Computed values

| Crystal | Symmetry | Functional | Result |
|---|---|---|---|
| NaTiO2 | #12 | r²SCAN+U | nearest neighbours (Ti–O) 2.03 Å; nearest neighbours (Na–O) 2.39 Å |
| Fe2Ni | #12 | r2SCAN | nearest neighbours (Fe–Ni) 2.43 Å |